Simulation summary

r2SCAN run on Ba1 In2 (space group Imma, no. 74) finished: phonon-limited resistivity at 300 K = 44.2 μΩ cm
r2SCAN run on As1 Te1 Zr1 (space group P4/nmm, no. 129) finished: phonon-limited resistivity at 300 K = 21.3 μΩ cm
r2SCAN run on In1 Pd3 (space group P4/mmm, no. 123) finished: phonon-limited resistivity at 300 K = 11.1 μΩ cm
r2SCAN run on Ga2 La1 Zn2 (space group I4/mmm, no. 139) finished: phonon-limited resistivity at 300 K = 13.8 μΩ cm
PBEsol run on ordered ThSb₀.₅P₀.₅ (space group R-3m, no. 166) finished: phonon-limited resistivity at 300 K = 31.0 μΩ cm
r2SCAN run on Al1 Si1 Yb1 (space group I4₁md, no. 109) finished: phonon-limited resistivity at 300 K = 25.8 μΩ cm
PBEsol run on BaPd2Ge (space group P63/mmc) finished: phonon-limited resistivity at 300 K = 20.0 μΩ cm
r2SCAN run on Ir1 La1 Si3 (space group I4mm, no. 107) finished: phonon-limited resistivity at 300 K = 27.0 μΩ cm
PBEsol run on As1 Sb2 Se1 Th2 (space group P4mm, no. 99) finished: phonon-limited resistivity at 300 K = 12.1 μΩ cm
r2SCAN run on Cu1 Si1 Sr1 (space group P6₃/mmc, no. 194) finished: phonon-limited resistivity at 300 K = 22.3 μΩ cm
r2SCAN run on Ag3 In1 (space group P6₃/mmc, no. 194) finished: phonon-limited resistivity at 300 K = 6.5 μΩ cm
PBEsol run on KSrAu2Sb2 (space group P-6m2) finished: phonon-limited resistivity at 300 K = 32.2 μΩ cm